Computed values

Task: estimate the HSE result for In-site C in indium(III) arsenide (InAs) (remark: this charge state isn't settled).
Answer: shortest C–As bond length, q = +1 2.11 Å and C displacement from the ideal lattice site, charge state +1 0.04 Å

Q: What does DD-RSH-CAM give for interstitial C in CuAu-I Ga₀.₅Al₀.₅As (an ordered alloy)?
A: The shortest C–As bond length, q = +1 is 1.79 Å, the shortest C–As bond length, q = 0 is 1.85 Å, the shortest C–As bond length, q = -1 is 1.95 Å and the shortest C–Ga bond length, q = -2 is 1.95 Å.

Q: What does HSE give for interstitial C in GeAsSe [Pnna, orthorhombic]?
A: The shortest C–As bond length, q = +1 is 1.97 Å, the shortest C–Ge bond length, q = 0 is 1.99 Å and the shortest C–As bond length, q = -2 is 1.99 Å.